Calculated properties

At the optB88-vdW on rev-vdW-DF2 geometries level, an ordered monolayer of the thiol C11H25NS (R-SH → RS* + H*, R = 11-aminoundecyl, H* on a surface anion) on clean rutile SnO2 (110) surface (surface density 3.11 molecules per nm², 2 in each cell) (remark: not checked against measurements; sensitive to the slab's thickness) shows a reaction energy per molecule relative to the uncoated surface and gas-phase molecules (negative = favorable) of -3.16 eV.
At the HSE06-D3(BJ)//r2SCAN+rVV10 with a ωB97M-V cluster correction level, the reaction N-SiHCl2* + NH2 → N-SiHCl(NH2)* + Cl (ligand's substitution by a radical; following N-H* + SiHCl3 → N-SiHCl2* + HCl; the grafted Si is bonded to one NH of the surface) on β-Si3N4(0001) with 6.0 NH2 and 6.0 NH per nm² (1.50 nm² cell) (remark: not checked against measurements; a barrierless path may exist; a higher saddle may lie on the way; a lower path may exist) shows a ΔETS with reactants at infinite separation as reference of 0.22 eV.
According to r2SCAN+rVV10, a Cr atom (bonded to 6 C, and to 3 Ru of the surface) of intact adsorbed Cr(CO)6 on (2×2)-O/Ru(0001) (0.25 ML, hcp hollow) (0.99 nm⁻² coverage) (remark: at best metastable, as a reacted form is lower) has a min. Cr-C bond distance of 1.90 Å, a Cr-C bond length (max) of 1.97 Å, a Cr–Ru(surf) bond length of 2.73 Å and a height relative to the topmost heavy atom of the surface before adsorption of 1.3 Å.
At the DFT-r2SCAN level, grain boundary diffusion of B along the Σ5 (210)[001] symmetric tilt grain boundary in fcc Ir (remark: this method missed its lab check) shows a boron interstitial migration energy in the [001] direction of 1.54 eV and a boron interstitial migration energy in the [1-20] direction of 2.02 eV.
At the ωB97M(2) with measured sublimation enthalpies and rev-vdW-DF2's formation energy of the solid level, the reaction Ru(Me-amd)2(CO)2(g) + AlH(CH3)2(g) → RuAl(s) + 3 C2H4(g) + 4 HCN(g) + 2 CO(g) + 9/2 H2(g) (Me-amd: N,N'-dimethylacetamidinate) (remark: the same calculation in ωB97M-V missed its lab check) shows a 298 K reaction enthalpy of 6.93 eV.
At the ωB97M-V/C-PCM//B3LYP-D4 level, the silicon nitride wet-etch step in which water, aided by NH3, cleaves the Si-N bond of the model cluster Si(OH)3-NHSi(OH)3 in aqueous solution (microsolvated by 3 extra waters, 1 mol/L etchant, associative route) (remark: this method missed its lab check) shows a relative Gibbs energy of the post-reaction complex (25 °C, separated reactants as zero) of -13.4 kJ mol⁻¹.
At the DFT-r2SCAN level, GaAlAs2:S (P-4m2, [S] = 3.4×10²⁰ cm⁻³, 1.56% of As sites) (long-range-ordered alloy, regularly spaced neutral dopants, constrained to the pristine r2SCAN cell, no SO coupling) (remark: the same calculation in HSE06 missed its lab check; the sampled k-points may miss some valleys) shows a Fermi energy measured from the top of the valence band of 1.767 eV, an energy upshift ΔE of the fundamental absorption edge of 0.275 eV, an electron conductivity effective mass of 0.279 m_e and a plasma energy Ep without background dielectric screening of 1.30 eV.
At the HSE06 ΔSCF on r2SCAN geometries level, scandium incorporated on the aluminum sublattice (Sc_Al) in rhombohedral AlLaO3 in #167 (charge 0, atom: Al with 6 O at 1.84 to 1.92 Å, 3.8 Å from the defect) (remark: such values missed their lab check, which had only other elements) shows an Al 2p core-level shift relative to the perfect crystal of -0.15 eV.
At the HISS level, an Al vacancy near the interface of Si3N4 on the polar faces of Al0.25Ga0.75N (5.8 Å into the Al0.25Ga0.75N from interface 1, the metal face, (0001), of Al0.25Ga0.75N against Si3N4, at a site bonded to 4 N) (remark: one site in one model; a metastable level in HSE06; the defect moves or rebonds away from this site; the same calculation in HSE06 missed its lab check) shows a trap energy ET − EV for the +3/+2 transition, with respect to the Al0.25Ga0.75N valence band of 1.70 eV.
At the r2SCAN ΔSCF on r2SCAN+rVV10 geometries level, an N atom (in C5H9N2, which has no bond to the surface; bonded to 3 C; one of 2 alike) of reacted 1,3-dimethylimidazol-2-ylidene (turned into C5H9N2 (with H from the slab, with no bond to the surface)) on hydroxylated anatase TiO2 (001) facet with 4.7 singly coordinated OH groups per nm² (0.78 nm⁻² coverage) (remark: not checked against measurements; the real surface's full reconstruction is left out; other products may be lower) shows a N 1s BE shift referenced to N bonded to 3 C in the free 1,3-dimethylimidazol-2-ylidene molecule of 2.06 eV, an initial-state part of the N 1s shift (relative to N bonded to 3 C in gaseous IMe) of 3.06 eV and a final-state (screening) part of the N 1s shift (relative to N bonded to 3 C in gaseous IMe) of -1.00 eV.
At the r2SCAN+rVV10 level, the band of the S-H stretch of SH bonded to Zn (mixed with the free S-H stretch of hydrogen-bonded SH2 bonded to Zn; one mode per cell) on zinc-blende ZnS(110) with 1 ML of H2S (one per surface Zn), one-third dissociated into SH and H (A_cell = 1.2 nm²) (remark: rough for a hydrogen-bonded group) shows a band position with Morse anharmonic correction of 2538 cm-1.
At the r2SCAN+rVV10 level, the reaction O-Zr(NEtMe)3* + NH2 → O-Zr(NEtMe)2(NMeCHMe)* + NH3 (hydrogen abstraction by a radical; following O-H* + Zr(NEtMe)4 → O-Zr(NEtMe)3* + HNEtMe; the grafted Zr is bonded to one O and one OH of the surface) on low-cristobalite SiO2(101) carrying 4.9 single (Q³) SiOH groups per 100 Å² (lateral cell size 1.63 nm²) (remark: not checked against measurements; depends by tenths of an eV on whether the radical is hydrogen-bonded; depends on whether the radical takes a hydrogen bond; the saddle may be that of another motion) shows an energy barrier relative to the adsorbed reactants of 0.00 eV, a saddle-point energy relative to the reactant asymptote of -0.16 eV, a reverse barrier height measured from the adsorbed product state of 0.84 eV and a largest energy rise from any state to any later state along the reaction coordinate, including product desorption of 0.22 eV.
According to DFT-PBEsol, the band of the Si-Si stretch of SiH3 bonded to Si (mixed with the Si-Si stretch of SiH2 bonded to two Si; motion of the slab's own bonds; one mode per cell) at the reacting site before the step Si2H5* → SiH* + SiH4(g) (at two bonded surface atoms (Si-Si2H5 and Si-H)) on Si(110) slab with H atoms on the remaining surface sites (A_cell = 1.3 nm²) has a mean bond distance of the stretching bonds of 2.342 Å.
At the PBEsol ΔSCF on r2SCAN+rVV10 geometries level, a surface Co atom (bonded to 9 Co, and to Cl and Al of the adsorbate; level with the adsorbate-free surface's top heavy atom) beside intact adsorbed AlMe2Cl on adsorbate-free Co(0001) (1.19 nm⁻² coverage) (remark: its lab check passed, but had no case like this; partly dissociated, with a bond stretched by over 18%; at best metastable, as a reacted form is lower; about the mean of a spin-split line) shows a binding energy offset of the cobalt 2p3/2 photoemission peak from the substrate's own peak of -0.17 eV.
According to a mean-field microkinetic model on rev-vdW-DF2 (worse than guessing on published processes), thermal Mo3Si ALD on Si-terminated Mo3Si(110) with Mo(N(CH3)2)4 as the molybdenum precursor and SiH3Cl as the subsequent co-reactant (doses: 10 Pa for 2 s then 100 Pa for 10 s, with 5 s purges) (remark: this model missed its lab check; growth from the precursor alone may be false; the model has no sink for the precursor's carbon, so any that stays limits growth; some by-products' volatility is assumed; saturation is unsure, as dense layers rebuild the surface; unlimited, CVD-like growth from an endless supply of gas, off the film's composition, with solid C favoured; the precursor alone deposits more if its residues can form a compound) has a net Mo GPC at 200 °C of 0.21 atoms/nm² and a net Si GPC at 200 °C of 0.43 atoms/nm².
According to DFT-HSE06, N_O in amorphous Ga-Zn oxide (Ga:Zn = 2:1) (O site, d(Ga–O) = 1.80, 1.84 Å and d(Zn–O) = 2.13 Å in the defect-free cell) (remark: a learned potential made the glass; not checked against measurements, and a related check on crystals missed; a single hole may be bound too weakly; one site in one model; includes a lasting rearrangement of the glass) has an effective U of the defect of 0.04 eV.
At the PBEsol ΔSCF on r2SCAN+rVV10 geometries level, a surface Zn atom (bonded to 3 O, and to O of the adsorbate; 1.3 Å below the adsorbate-free surface's top heavy atom) beside the adsorbed product of the step O-ZnEt* + H2O2 → O-Zn(OEt)* + H2O (earlier: ZnEt2 binds at O-H and loses Et as C2H6) on hydroxylated wz-ZnO(0001) (5.6 μ-OH nm⁻²) (0.92 nm⁻² coverage) (remark: its lab check passed, but had no case like this; the slab has an unscreened polarization field; the slab's own field lowers the top's lines by roughly 0.2 eV against the substrate's; its calibration, in a metal, may not carry over; the product may have lower forms) shows a Zn 2p3/2 binding energy (referenced to the vacuum level of the adsorbate-free surface, calibrated to one measured line) of 1024.24 eV.
At the harmonic transition-state theory on RPBE//rev-vdW-DF2 level, the surface reaction Si2H6* + Cl* → SiH3SiH2* + HCl* on the Si-terminated Mo5Si3(110) surface (remark: only an estimate, as no saddle converged; a reactant or product has no intact minimum) shows a lg(k_rev/s⁻¹) at 300 °C, site-normalised, unit coverages of 8.3.
At the ωB97X-D3(BJ) level, the gas-phase abstraction Pt(CH3)3Cp + NH2 → Pt(CH2)(CH3)2Cp + NH3 shows a distance between the C and H atoms of the reacting bond in the first reactant of 1.10 Å, a C–H Mayer bond order in the first reactant (reacting bond) of 0.94, a Pt Hirshfeld charge (first reactant) of 0.49 e and a Hirshfeld partial charge on C at the reaction center of the first reactant of -0.22 e.
At the r2SCAN+rVV10 level, a surface O atom (bonded to 2 Hf, and to Ga of the adsorbate; 0.7 Å below the adsorbate-free surface's top heavy atom) beside the adsorbed product of the step O-H* + GaEt3 → O-GaEt2* + C2H6 on HfO2(-111) (monoclinic, hydroxylated, 2.3 terminal OH nm⁻² + 2.3 bridging OH nm⁻²) (0.76 nm⁻² coverage) (remark: the product may have lower forms) shows a min. O-Hf bond distance of 2.06 Å, an O-Hf bond length (max) of 2.08 Å and an interatomic distance of the O-Ga bond (substrate to adsorbate) of 1.91 Å.
At the r2SCAN on r2SCAN+rVV10 geometries level, a T-phase (P42/nmc) Hf0.5Zr0.5O2 (112) film with 8 layers of metal ions and vacuum on both sides (orientation referred to a 3.6 Å × 3.6 Å × 5.2 Å cell, cation planes alternately Hf and Zr, 2 surface O per 37 Å² on each face replaced with 2 F apiece) (remark: not checked against measurements; it may have no barrier to the lower form; only metastable) shows a γ_surf (mean of both faces, relative to the crystal and free HF and H2O at 0 K) of -0.69 J/m², an energy measured from bulk monoclinic (P21/c) and reservoirs of free HF and H2O at 0 K of -82.6 meV per cation and an absolute value of the vacuum-level discontinuity across the film of 0.01 eV.
According to LAK on r2SCAN geometries, an O atom (bonded to 2 In, 1 Ga and 1 Zn; to 1 In, 1 Ga and 1 Zn without the defect; 3.79 Å from the defect) at an O vacancy holding one H (charge +1; as H on metal; the missing O was bonded to 1 In, 1 Ga and 1 Zn; nearest metals Zn at 1.9 Å, In at 2.2 Å, In at 3.0 Å, Zn at 3.1 Å and Zn at 3.1 Å) in amorphous oxide with a metal composition of In:Ga:Zn = 2:1:3 (remark: such values missed their lab check; a learned potential made the glass; includes a lasting rearrangement of the glass) has a ¹⁷O quadrupolar coupling constant C_Q of 3.18 MHz.
According to B2GP-PLYP-D3(BJ)//ωB97X-D3(BJ), the gas-phase dissociation NbPhCl4 → NbPhCl3 + Cl (remark: not checked against measurements) has a bond dissociation energy at 0 K of 3.23 eV.
According to ωB97M-V//ωB97X-D3(BJ), the gas-phase ion-pair formation e⁻ + MoCl4(thf)2 → MoCl3(thf)2⁺ + Cl⁻ + e⁻ (thf: tetrahydrofuran) (remark: not checked against measurements) has a thermochemical threshold Eth(0 K) of 5.63 eV.
According to harmonic transition-state theory on optB88-vdW//rev-vdW-DF2, SiH2Cl2* → SiH2Cl* + Cl*, Ni/Si-terminated NiSi(111), 1.9 Me-amd nm⁻² precoverage (1.54 nm² cell, Me-amd: N,N'-dimethylacetamidinate) (remark: the same calculation in rev-vdW-DF2 missed its lab check on clean surfaces' barriers; an adsorbed state may be short-lived; the search may have missed a lower arrangement of the layer; getting through the layer probably has a higher barrier; an earlier saddle may be higher) has a 200 °C forward rate constant, log10(k/s⁻¹) of 11.6, a 300 °C forward rate constant, log10(k/s⁻¹) of 11.6 and a 400 °C forward rate constant, log10(k/s⁻¹) of 11.5.
According to PBEsol on r2SCAN+rVV10 geometries, a shorted capacitor of polar (Pca21) Hf0.5Zr0.5O2 (111) between Pt(111) electrodes (6 cation planes thick, ordered alloy, fcc Pt strained to fit the film, abrupt single-domain model, polarization counted from cubic fluorite, with Nb in place of all the outermost cations and 1/2 O added for each outermost cation at its top interface, at the bottom electrode) (remark: the same calculation in r2SCAN+rVV10 missed its lab check; an electrode reconstructed; rough, as the potential in the film isn't linear; includes any change in the interface's bonding) has an electron barrier with polarization pointing away from the electrode minus that with it pointing toward the electrode of 0.05 eV.
At the DFT-HSE06 level, interstitial oxygen close to the interface of o-Hf0.5Zr0.5O2(100) with amorphous Al2O3 (4.4 Å inside a-Al2O3 from interface 1, Al coordination number 3 (q = 0) and 3 (q = -2)) (remark: one site in one model; shallow levels aren't counted; the defect moves or rebonds away from this site; its depth differs with its charge) shows a favored charge state at EF = EV of orthorhombic Hf0.5Zr0.5O2 of 0.00 e and a lowest-energy charge state with the Fermi level at the conduction-band minimum of orthorhombic Hf0.5Zr0.5O2 of -2 e.
At the RPBE//rev-vdW-DF2 level, SiH3SiHSiH3 adsorbed on Si-terminated MnP-type RhSi(011) (axes b < a < c) precovered with 4.4 PF3 per nm² (1.58 nm² cell) (remark: the same calculation in rev-vdW-DF2 missed its lab check on clean surfaces; an adsorbed state may be short-lived) shows a formation energy ΔEf with respect to gaseous SiH4 and H2 of 1.92 eV.
At the LAK on r2SCAN geometries level, an O atom (bonded to 2 In and 1 Ga; 2.90 Å from the defect) at interstitial H (charge -1; as a hydroxyl; nearest metals Ga at 2.5 Å, Ga at 2.5 Å, In at 2.6 Å, In at 2.7 Å and In at 2.8 Å) in amorphous oxide with a metal composition of In:Ga:Zn = 4:1:1 (remark: such values missed their lab check; a learned potential made the glass; the structure isn't a minimum in HSE06; metals trap two of the electrons, and in HSE06 such forms are almost never as stable as charge +1) shows a ¹⁷O quadrupolar coupling constant C_Q of 4.22 MHz.
At the DFT-r2SCAN level, S substituting for Mo at the coincidence interface of tetragonal MoSi2(110) with Ru(0001) (1 solute per 1.24 nm², 7:19 surface unit cell match, twist angle 4.2°, Ru strain 1.6% and 1.3%) (remark: this method missed its lab check; an idealized interface, with no sites tried inside the Ru; the conductor would break within itself first) shows a solute-induced change in the work of separation per solute atom in the Rice-Wang model, solute on the Ru side after fracture (negative = embrittling) of -3.70 eV and a segregation-induced change in ideal work of fracture per unit area, solute ending up on the Ru fracture surface of -0.48 J/m².
According to rev-vdW-DF2, H ingress at the Al-terminated (100) face of NiAl (7 H adatoms per cell (10.6 per nm²), the least tightly bound one going from its lowest-energy absorbed state up to 2.15 Å deep to the lowest-energy one 2.15–4.3 Å deep, the rest staying on the surface) (remark: not checked against measurements) has an effective barrier for the overall process, ZPE not included of 0.80 eV, a barrier zero-point correction ΔZPE of -0.03 eV and a frequency prefactor evaluated at 300 °C of 1e+13 s⁻¹.
According to PBEsol molecular dynamics, a recoiling N atom in BN in F-43m (bonded to 4 B, 184-atom cell at 0 K, kicked along [0.75 0.4 1], 54° from pointing at a bonded neighbour, on a line that passes 0.9 Å from the N atom 2.4 Å ahead) (remark: not checked against measurements) has a displacement threshold Td for residual damage of any type of 28.4 eV.